According to optPBE-vdW, trigonal F6PdRu [P-3] (remark: doubtful: it includes the strain energy of another functional's geometry) has an E_f of -1.58 eV atom⁻¹.